First-principles data

Formula  Case  Method  Net spin moment of the cell [μB]  Largest spin moment on one atom [μB]
lead diiodide  Tl substitutional on Pb (TlPb) in a sheet, 1 in 12  GGA-PBEsol  1  0.214